Computed values

HSE06 run on YIn3Sb2Te6 (space group Cm) finished: calculated E_gap = 0.89 eV
HSE06 run on AlMg2NaTe4 (space group I-42m) finished: calculated E_gap = 3.05 eV
AM05 run on WCaO4 (space group P2/c), under biaxial strain of +1.6% in the (100) plane, other dimensions fixed finished: calculated E_gap = 3.31 eV
HSE06 run on ScYB4 (space group Pmmm), 1/1 SL finished: calculated E_gap = 0.00 eV
PBEsol run on LuHg2AgSe2S2 (space group Cm) (remark: doubtful: the gap is so narrow that the bands may be crossed or inverted) finished: calculated E_gap = 0.12 eV
HSE06 run on CuRh2MgB (space group P4/mmm) finished: calculated E_gap = 0.00 eV
RS-DDH+SOC run on BiRb2SbO4 (space group C2), uniaxial [100] strain of -3% finished: calculated E_gap = 3.85 eV
HSE06 run on Y2Se3 (space group R-3c) finished: calculated E_gap = 2.86 eV
v2-sregTM run on AlIr2HfSr (space group I-4m2) finished: calculated E_gap = 0.00 eV
LDA (VWN) run on CdLa2Ba (space group P4mm) finished: calculated E_gap = 0.00 eV
HSE06 run on LaRb3Br6 (space group C2/m), using the Rb3LaCl6 cell parameters finished: calculated E_gap = 5.69 eV
HSE06 run on SnPbAg2S2Se2 (space group C2) finished: calculated E_gap = 1.86 eV
PBEsol run on Al2ZnTi3 (space group Cmmm) finished: calculated E_gap = 0.00 eV
LDA run on In3RhSc3Si2 (space group P-62m) finished: calculated E_gap = 0.00 eV
PBEsol+DMFT run on Pt3Ti5 (space group P-4m2) finished: calculated E_gap = 0.00 eV
HSE06 run on ScZrSnC (space group P-3m1) finished: calculated E_gap = 0.00 eV
MS2 run on ZnCdNa2F6 (space group Fm-3m) finished: calculated E_gap = 2.86 eV
PBEsol+D3(BJ) run on CdRbSb (space group P6_3/mmc), using the CsCdSb cell parameters (remark: doubtful: the gap is so narrow that the bands may be crossed or inverted) finished: calculated E_gap = 0.11 eV
AM05 run on Ca2SrSe3 (space group Immm) finished: calculated E_gap = 2.05 eV
HSE06 run on τ-AlMn (space group P4/mmm), uniaxial [100] strain of +0.5% finished: calculated E_gap = 0.00 eV
rMGGAC run on In2TaNbO8 (space group P2), +1.5% biaxial strain in the (010) plane (remark: doubtful: the run may have ended in a false, metastable or unconverged electronic or spin state) finished: calculated E_gap = 3.96 eV
HISS run on AlAg8 (space group I4/mmm), biaxially strained by +1.5% in the (110) plane finished: calculated E_gap = 0.00 eV
PBEsol run on ZrHf3C4 (space group Cmmm), on the lattice of ZrTa3C4 finished: calculated E_gap = 0.00 eV
HSE06 run on Zn4La4As3P (space group Imm2) finished: calculated E_gap = 0.00 eV